1. the reactant complex of the gas-phase ligand exchange Mo(CH2CHCH2)Cp(CO)2 + Zn(C2H5)2 → Mo(C2H5)Cp(CO)2 + Zn(CH2CHCH2)(C2H5), singlet: ωB97X-D3(BJ) Mo-C distance (bond that the reaction breaks) 2.29 Å, Mo-C Mayer bond order (bond that the reaction breaks) 0.92, Zn-C distance (bond that the reaction breaks) 2.28 Å, Zn-C Mayer bond order (bond that the reaction breaks) 0.37, Mo-C distance (bond that the reaction forms) 2.32 Å, Mo-C Mayer bond order (bond that the reaction forms) 0.70
2. hexagonal Al₅W (space group P6₃22), Cl on the Al site, the 2b Al site: RPBE (remark: not checked against measurements) formation energy relative to that of Cl's most stable site (extreme Al-rich limit, where a native defect costs no energy) 1.71 eV, formation energy relative to that of Cl's most stable site (extreme W-rich limit, where a native defect costs no energy) 0.56 eV, formation energy relative to that of Cl's most stable site (chemical potentials midway between their two extremes) 0.56 eV
3. O_Si defect 1.9 Å beneath the Co/Si-terminated (110) surface of CoSi2, O displaced from the lattice site after relaxation: BEEF-vdW on rescaled rev-vdW-DF2 geometries (remark: the same calculation in rev-vdW-DF2 missed its lab check on pure metals; metastable, as the impurity lies lower away from the site) substitution energy (O taken from gaseous H2O minus H2, Si returned to solid Si) 2.29 eV, segregation energy (from the like site 3.8 Å deep, negative if this site is favored) -0.53 eV
4. a-GaZnO (Ga:Zn = 2:1), O atom (bonded to 2 Ga and 1 Zn; 2.67 Å from the defect) at interstitial H (charge -1; as a hydroxyl; nearest metals Ga at 2.5 Å, Ga at 2.5 Å, Zn at 2.6 Å, Zn at 2.7 Å and Ga at 3.1 Å): r2SCAN meta-GGA (remark: not checked against measurements; a learned potential made the glass; metals trap two of the electrons, and in HSE06 such forms are almost never as stable as charge +1; includes a lasting rearrangement of the glass; without the cell's charged background, about 0.2 eV higher per unit of positive charge; with the core hole its sign may differ) initial-state O 1s binding-energy shift (relative to its element's mean in the defect-free film) 0.04 eV, initial-state O 1s binding-energy shift (relative to the same atom without the defect) 0.03 eV
5. gaseous IrF3, name: iridium trifluoride: ωB97M-V//ωB97X-D3(BJ) (remark: not checked against measurements) vertical ionization energy 11.21 eV, vertical electron affinity 2.48 eV
6. reaction TaH3Cp2* → TaH2Cp2* + H* on Si-terminated TaSi2(10-12): harmonic transition-state theory on rev-vdW-DF2 (remark: this method missed its lab check on barriers; it probably has a faster way to split) log10 of the forward rate constant in s⁻¹ (200 °C) 10.5, log10 of the forward rate constant in s⁻¹ (300 °C) 10.9, log10 of the forward rate constant in s⁻¹ (400 °C) 11.1, log10 of the backward rate constant in s⁻¹ (300 °C, per site at unit coverages) 2.8, log10 of the reaction probability per collision from the gas (300 °C) 0.0
7. reaction 4/3 Al(C2H5)3(g) + NiCp(NO)(g) → NiAl(s) + 1/3 AlCp(g) + 2/3 CpH(g) + 4 C2H4(g) + 5/3 H2(g) + NO(g): r2SCAN+rVV10//rev-vdW-DF2 (remark: this method missed its lab check, putting depositions too far uphill) electronic reaction energy 3.78 eV, reaction free energy with each gas at 1 bar (200 °C) -0.18 eV, reaction free energy with each gas at 1 bar (300 °C) -0.89 eV, reaction free energy with each gas at 1 bar (400 °C) -1.58 eV
8. removal of one oxygen atom from an isolated SeO2Br molecule to leave SeOBr: B2GP-PLYP-D3(BJ)//ωB97X-D3(BJ) (remark: not checked against measurements) bond dissociation energy at 0 K 2.44 eV
9. wurtzite aluminum nitride (space group P63mc), As(N), q = +2, spin state 2S = 2: r2SCAN meta-GGA (remark: rough, as its electronic state depends on the k-points) displacement of As from the lattice site 0.20 Å
10. cubic yttrium(III) oxide (space group Ia-3), V(Y), charge -2, spin 1/2, on the Y site with 6 O at a mean 2.28 Å, about C1 symmetry, nucleus: O with 3 Y at 2.29 to 2.41 Å, with the most spin: DD-PBE0 on HSE06 geometries (remark: this charge is never the stable one) isotropic ¹⁷O hyperfine coupling a -42.0 MHz, axial ¹⁷O hyperfine coupling b (A∥ = a + 2b) -128 MHz, quadrupole coupling eQVzz/h of ¹⁷O -16.2 MHz, net spin on the atom (in its Voronoi cell) 0.899 electrons
11. amorphous WO3 with an OH density of 4.1 nm⁻², as a model of native W oxide, reaction OH* + Hacac → acac* + H2O (Hacac = acetylacetone (enol)), 1.46 nm² of surface per supercell: optB88-vdW//r2SCAN+rVV10 (remark: r2SCAN+rVV10 missed its lab check on barriers; one patch of a glass that a learned potential made) activation barrier (from the adsorbed state) 1.36 eV, transition-state energy (relative to the separated reactants) 0.18 eV
12. wurtzite gallium(III) nitride, P(N)–N(i), lowest-energy structure taken separately for each charge: HSE06 hybrid DFT (remark: not checked against measurements) relaxation volume (charge 0) 21.8 Å³, slope of the formation energy with tensile biaxial strain in the (001) plane (charge 0) -429 meV/%, slope of the formation energy with tensile strain under uniaxial stress along [100] (charge 0, minimum over orientations) -180 meV/%, slope of the formation energy with tensile strain under uniaxial stress along [100] (charge 0, maximum over orientations) -76 meV/%
13. gas-phase dissociative electron attachment e⁻ + HiPr-amd → CH3CHNC(CH3)NHCH(CH3)2⁻ + CH3, parent molecule: N,N'-diisopropylacetamidine: ωB97M-V//ωB97X-D3(BJ) (remark: not checked against measurements) thermochemical threshold energy at 0 K 3.18 eV
14. unpassivated NiO(100) surface, reaction NiCl2(NMe3)* + NMe3(g) → NiCl2(NMe3)2* at a top Ni atom (originally bonded to 5 O), periodic surface cell, 1.38 nm² in area: RPBE//r2SCAN+rVV10 (remark: not checked against measurements) reaction energy of the ligand's uptake 0.40 eV
15. an O vacancy with added H near the interface of amorphous HfO2 on amorphous SiO2, 0.3 Å into the amorphous HfO2 from interface 1: r2SCAN meta-GGA (remark: one site in one model; a lower structure may be missing; the passivant doesn't stay bonded at the defect; includes a wider rearrangement of the stack; not checked against measurements) binding energy (positive if bound) relative to interstitial H 4.0 Å into the amorphous SiO2 (Fermi level at the VBM of amorphous HfO2) 0.58 eV
16. amorphous Al2O3 surface with an OH density of 7.2 nm⁻², reaction Zr(NMe2)4 → Zr(NMe2)3* + NMe2* (Zr(NMe2)4 = tetrakis(dimethylamido)zirconium), 1.11 nm² slab cell, gas phase at 10 Pa: transition-state theory on r2SCAN+rVV10 (remark: this method missed its lab check on sticking probabilities; crowded by its periodic images; includes a surface proton's move; one patch of a glass that a learned potential made; other bonds change too; the product can fall back, so it assumes a further step that takes 1 s; the saddle may be that of another motion; the slab has a lower form; with estimated vibrations) log10 of the net rate per site in s⁻¹, ignoring competing reactions (150 °C) -9.9, log10 of the net rate per site in s⁻¹, ignoring competing reactions (250 °C) -8.6, log10 of the net rate per site in s⁻¹, ignoring competing reactions (350 °C) -10.3, log10 of the net rate per site in s⁻¹, ignoring competing reactions (450 °C) -11.8
17. gaseous CrOCl2, name: dichlorooxochromium: ωB97M-V without VV10//ωB97X-D3(BJ) dipole moment 0.57 D
18. Si(001)-(2×1)-H surface, reaction SiHCl(g) + H* → SiH2Cl* (insertion in a surface bond) at a surface Ge atom next to Si, slab model with a 2.36 nm² lateral cell: transition-state theory on rev-vdW-DF2//r2SCAN+rVV10 (remark: not checked against measurements; a lower path may exist) log10 of the rate of crossing the barrier in s⁻¹ (from the gas at 1 Torr, per free site, 600 °C) 4.5, log10 of the rate of crossing the barrier in s⁻¹ (from the gas at 1 Torr, per free site, 800 °C) 4.1, log10 of the rate of crossing the barrier in s⁻¹ (from the gas at 1 Torr, per free site, 1000 °C) 3.8, log10 of the rate constant of crossing the barrier in s⁻¹ (from the adsorbed state, 400 °C) 10.5, log10 of the rate constant of crossing the barrier in s⁻¹ (from the adsorbed state, 600 °C) 11.0, log10 of the rate constant of crossing the barrier in s⁻¹ (from the adsorbed state, 800 °C) 11.4
19. boron nitride (space group F-43m), Mg(B), 1 × 10^20 defects per cm^3, each with charge +1 and 2 unpaired electrons, no phonon scattering by free carriers: PBEsol (partly with r2SCAN force constants) + T-matrix and Boltzmann transport (remark: the same calculation in r2SCAN missed its lab check on dopants that give free carriers; the defect's scattering is probably a little low; leaves out scattering by the defect's spin or reorientation; rough, as its spin state depends on the k-points) mean phonon-defect scattering rate (3 THz) 0.44 ns⁻¹, mean phonon-defect scattering rate (4 THz) 1.7 ns⁻¹, mean phonon-defect scattering rate (6 THz) 17 ns⁻¹, mean phonon-defect scattering rate (8 THz) 320 ns⁻¹, mean phonon-defect scattering rate (12 THz) 120 ns⁻¹, mean phonon-defect scattering rate (16 THz) 110 ns⁻¹
20. the reaction cyclo[C(CHCH)CHCHCHCH]* + O* → cyclo[C(CHC)CHCHCHCH]* + OH* on Co(0001): harmonic transition-state theory on RPBE//rev-vdW-DF2 (remark: close to its periodic image, so may depend on the cell's size) log10 of the forward rate constant in s⁻¹ (200 °C, per site at unit coverages) -0.3, log10 of the forward rate constant in s⁻¹ (300 °C, per site at unit coverages) 2.1, log10 of the forward rate constant in s⁻¹ (400 °C, per site at unit coverages) 3.7, log10 of the backward rate constant in s⁻¹ (300 °C, per site at unit coverages) 4.2
21. AlMe2Cl adsorbed on bare wurtzite ZnO(10-10), not dissociated, surface concentration 0.75E14 cm-2: RPBE-D3//r2SCAN+rVV10 (remark: not checked against measurements; at best metastable, as a reacted form is lower in r2SCAN+rVV10) adsorption energy (against half a free [AlMe2Cl]2 molecule) -2.10 eV
22. heterostructure of Al2O3 on 4H-SiC with (0001) substrate orientation, O atom (bonded to 1 C at 1.42 Å and 1 Al at 1.69 Å with an angle of 164°; 0.5 Å into the amorphous Al2O3 from the interface at the C face (000-1) of 4H-SiC) in a stack: PBEsol ΔSCF on HSE06 geometries (remark: atoms' shifts narrowly missed their lab check; one small model of the interface) core-level O 1s binding-energy shift (relative to the mean line inside the amorphous Al2O3) -0.57 eV, initial-state part of the O 1s shift (relative to the mean line inside the amorphous Al2O3) 0.07 eV, final-state (screening) part of the O 1s shift (relative to the mean line inside the amorphous Al2O3) -0.64 eV
23. free pair of neutral beryllium and selenium atoms, state: lowest found, energy reference: free atoms: scalar-relativistic Hartree-Fock (remark: not checked against measurements) interaction energy (0.35 Å apart) 816.6 eV, interaction energy (0.4 Å apart) 598.4 eV, interaction energy (0.45 Å apart) 438.9 eV, interaction energy (0.5 Å apart) 323.2 eV, interaction energy (0.6 Å apart) 182.4 eV, interaction energy (0.7 Å apart) 109.8 eV
24. BaGa4 (space group I4/mmm), after r2SCAN structural relaxation: r2SCAN + spin-orbit coupling + Boltzmann transport with a constant relaxation time (remark: the same calculation in r2SCAN missed its lab check on Hall coefficients for a constant mean free path; the mean Hall coefficient's sign depends on the scattering that is assumed) ordinary weak-field Hall coefficient at 295 K (negative if electron-like) (field along a) 2.92 ×10⁻¹⁰ m³/C, ordinary weak-field Hall coefficient at 295 K (negative if electron-like) (field along c) -0.117 ×10⁻¹⁰ m³/C, ordinary weak-field Hall coefficient at 295 K (negative if electron-like) (averaged over directions) 1.91 ×10⁻¹⁰ m³/C
25. reaction hfac* + O* → CF3C(O)CC(CF3)O* + OH* on Rh(211), hfac: hexafluoroacetylacetonate: harmonic transition-state theory on r2SCAN+rVV10//rev-vdW-DF2 (remark: the same calculation in rev-vdW-DF2 missed its lab check on barriers; the barrier may be too low, as DFT didn't follow the whole path; the slab's lower magnetic state isn't used) log10 of the forward rate constant in s⁻¹ (200 °C, per site at unit coverages) -1.7, log10 of the forward rate constant in s⁻¹ (300 °C, per site at unit coverages) 1.0, log10 of the forward rate constant in s⁻¹ (400 °C, per site at unit coverages) 2.9, log10 of the backward rate constant in s⁻¹ (300 °C, per site at unit coverages) 1.4
26. Al(CH3)2Cl2* ⟶ Al(CH3)2Cl* + Cl* at the Al-terminated (110) facet of γ-phase TiAl: optB88-vdW//rev-vdW-DF2 (remark: this method puts whole depositions too far uphill) reaction energy (each species adsorbed separately) 0.11 eV
27. L12 ZrPt3 (space group Pm-3m), r2SCAN structure: r2SCAN + spin-orbit coupling ballistic conductance per area (across the (001) plane) 0.0982 ×10¹⁵ S/m², ballistic conductance per area (across the (110) plane) 0.109 ×10¹⁵ S/m², ballistic conductance per area (across the (111) plane) 0.112 ×10¹⁵ S/m²
28. layered hexagonal (held flat) AlN with Lu on 33.3% of the cation sites, clamped to the wurtzite phase's (0001) plane at -1% biaxial strain, one quasi-random Al32Lu16N48 cell: r2SCAN+rVV10 mean Bader charge of Al 2.50 e, mean Bader charge of Lu 1.90 e, mean Bader charge of N -2.30 e
29. clean Mo(110), MoO2Cl2 adsorbed on a full inhibitor layer of HCOOH (bound by HCOOH → CHO2* + ½ H2; 7.2 per nm²), 1.54 nm² of surface per supercell: transition-state theory on optB88-vdW//r2SCAN+rVV10 (remark: not checked against measurements; the adsorbed precursor is ionized, so this holds only at about one per cell; with estimated vibrations) Arrhenius activation energy of molecular desorption (400 °C) 0.65 eV, log10 of the rate constant of molecular desorption in s⁻¹ (250 °C) 10.1, log10 of the rate constant of molecular desorption in s⁻¹ (400 °C) 11.6, log10 of the rate constant of molecular desorption in s⁻¹ (550 °C) 12.4
30. the reaction SiCl2I2* → SiCl2I* + I* on Si-terminated tetragonal WSi2(112): r2SCAN+rVV10//rev-vdW-DF2 (remark: the same calculation in rev-vdW-DF2 missed its lab check) energy of the transition state relative to the gas-phase reactant -1.60 eV
31. a-Si3N4 surface bearing 4.3 NH2 groups and 4.3 NH groups per nm², reaction C5H9O2* + H* → tBuCOOH at a full inhibitor layer of pivalic acid (bound by tBuCOOH + NH2* → C5H9O2* + NH3; 3.4 per nm²), 1.16 nm² of surface per supercell: r2SCAN+rVV10 (remark: this method missed its lab check on layers' densities and losses; a higher saddle may lie on the way; its edge-sharing tetrahedra may be unusually reactive; one patch of a glass that a learned potential made; the slab has a lower form) activation barrier 3.13 eV
32. anatase TiO2 with 1 La for Ti and 1 F for O in 16 formula units, lowest arrangement found, stress-free, space group Pm, the ideal anatase cell's axes a ≤ b, single domain at 0 K and fixed strain: GGA-PBEsol (remark: the same calculation in r2SCAN+rVV10 missed its lab check; the cell is polar, so this may be a frozen ferroelectric's response) mean static permittivity 45.9, static permittivity along a 56.4, static permittivity along b 54.0, static permittivity along c 27.3